substitutional zinc (Zn_Hf) near the interface in an amorphous HfO$_2$-on-In$_3$GaZn$_2$O$_8$ stack, both layers amorphous, site in the amorphous HfO$_2$ film, 0.9 Å off interface 2, CN = 8 (O); r2SCAN (remark: one site in one model; a metastable level in HSE06; the glass itself may hold the carrier; the same calculation in HSE06 missed its lab check); transition level above valence band of amorphous In3GaZn2O8 (-1/-2) 0.63 eV
(110) SrTiO$_3$/SrSnO$_3$ perovskite SL, 1:1 cation layers per repeat, no external stress; HSE06 on r2SCAN+rVV10 geometries (remark: not checked against measurements); energy relative to 0.5 perovskite SrTiO3 + 0.5 perovskite SrSnO3 51.8 meV per formula unit